DFT results

We ran PBEsol, quasi-harmonic to first order on Th4Si3 (I-43d) and found that its mean linear thermal expansion at 300 K by PBEsol is 7.7 10⁻⁶/K, its mean linear thermal expansion from 300 to 1000 K by PBEsol is 8.2 10⁻⁶/K, its mean Grüneisen parameter at 300 K by PBEsol is 1.29 and its thermal pressure coefficient at 300 K by PBEsol is 2.04 MPa/K. We ran PBEsol, quasi-harmonic to first order on LaB2C2 (P4/mbm) and found that its mean linear thermal expansion at 300 K by PBEsol is 5.2 10⁻⁶/K, its mean linear thermal expansion from 300 to 1000 K by PBEsol is 6.5 10⁻⁶/K and its mean Grüneisen parameter at 300 K by PBEsol is 1.13. When orthorhombic NiGe (Pnma) is calculated with PBEsol, quasi-harmonic to first order, the mean linear thermal expansion at 300 K by PBEsol is 11.8 10⁻⁶/K, the mean linear thermal expansion from 300 to 1000 K by PBEsol is 12.6 10⁻⁶/K and the mean Grüneisen parameter at 300 K by PBEsol is 1.80. When TiP2 (P4/nmm) is calculated with PBEsol, quasi-harmonic to first order, the mean linear thermal expansion at 300 K by PBEsol is 10.1 10⁻⁶/K, the mean linear thermal expansion from 300 to 1000 K by PBEsol is 11.3 10⁻⁶/K and the mean Grüneisen parameter at 300 K by PBEsol is 1.64. We ran PBEsol, quasi-harmonic to first order on Zr3Nb6Ge2C7 (R-3m) and found that its mean linear thermal expansion at 300 K by PBEsol is 6.2 10⁻⁶/K, its mean linear thermal expansion from 300 to 1000 K by PBEsol is 7.2 10⁻⁶/K, its mean Grüneisen parameter at 300 K by PBEsol is 1.68 and its thermal pressure coefficient at 300 K by PBEsol is 4.22 MPa/K. We ran PBEsol, quasi-harmonic to first order on ScCuAl (P-62m) and found that its mean linear thermal expansion at 300 K by PBEsol is 11.3 10⁻⁶/K, its mean linear thermal expansion from 300 to 1000 K by PBEsol is 12.3 10⁻⁶/K and its mean Grüneisen parameter at 300 K by PBEsol is 1.46. We ran PBEsol, quasi-harmonic to first order on LaRuB4 (Cmmm) and found that its mean linear thermal expansion at 300 K by PBEsol is 6.0 10⁻⁶/K, its mean linear thermal expansion from 300 to 1000 K by PBEsol is 7.6 10⁻⁶/K, its mean Grüneisen parameter at 300 K by PBEsol is 1.42 and its thermal pressure coefficient at 300 K by PBEsol is 3.74 MPa/K. When antifluorite Rh2P is calculated with PBEsol, quasi-harmonic to first order, the mean linear thermal expansion at 300 K by PBEsol is 7.2 10⁻⁶/K, the mean linear thermal expansion from 300 to 1000 K by PBEsol is 7.9 10⁻⁶/K, the mean Grüneisen parameter at 300 K by PBEsol is 2.00 and the thermal pressure coefficient at 300 K by PBEsol is 5.40 MPa/K.